[PBE] zirconium nitride (P63/mmc), (10-10)-oriented surface, 8.2 Å film: workfunction = 3.90 eV; vs expt.: ZrN (Fm-3m): work function 3.9 eV